diamond cubic Si (Fd-3m), interstitial Fe next to interstitial H, charge +2, spin 3/2, about Cs symmetry, nucleus: Si with 4 Si at 2.36 to 2.41 Å and 1 Fe at 2.77 Å, 2.77 Å from the atom with the most spin, mean of 2 alike by PBEsol on HSE06 geometries (remark: the isotropic part lacks core polarization) -> ²⁹Si isotropic hyperfine coupling constant -4.49 MHz, ²⁹Si anisotropic HFCC A_aniso (A∥ = A_iso + 2A_aniso) -0.70 MHz
4H-silicon carbide, N_i-O_i associate, 4H polytype, charge +2, spin 1/2, about Cs symmetry, nucleus: Si with 4 C at 1.85 to 1.90 Å, 2.77 Å from the atom with the most spin, mean of 2 alike by PBEsol on HSE06 geometries (remark: the isotropic part lacks core polarization) -> ²⁹Si isotropic hyperfine coupling constant -54.6 MHz, ²⁹Si anisotropic HFCC A_aniso (A∥ = A_iso + 2A_aniso) -7.20 MHz
beta-silicon nitride, V_N-H_i associate, charge -3, spin 1/2, on the N site with 3 Si at a mean 1.74 Å, about Cs symmetry, nucleus: Si with 4 N at 1.69 to 1.77 Å, 3.41 Å from the atom with the most spin by DD-PBE0 on HSE06 geometries (remark: the isotropic part lacks core polarization) -> ²⁹Si isotropic hyperfine coupling constant -44.1 MHz, ²⁹Si anisotropic HFCC A_aniso (A∥ = A_iso + 2A_aniso) -2.20 MHz
α-quartz SiO2 (P3221), As on Si's site next to P on Si's site, charge -1, spin 1/2, about C1 symmetry, nucleus: Si with 4 O at 1.59 to 1.63 Å, 3.11 Å from the atom with the most spin by HSE06 (remark: this charge is never the stable one; the isotropic part lacks core polarization) -> ²⁹Si isotropic hyperfine coupling constant -14.7 MHz, ²⁹Si anisotropic HFCC A_aniso (A∥ = A_iso + 2A_aniso) -1.31 MHz
zincblende Si0.5Ge0.5, V_Ge-V_Si associate, an ordered alloy, charge +1, spin 1/2, about Cs symmetry, nucleus: Si with 4 Ge at 2.40 to 2.41 Å, 3.92 Å from the atom with the most spin by HSE06 (remark: the isotropic part lacks core polarization) -> ²⁹Si isotropic hyperfine coupling constant -26.5 MHz, ²⁹Si anisotropic HFCC A_aniso (A∥ = A_iso + 2A_aniso) -4.32 MHz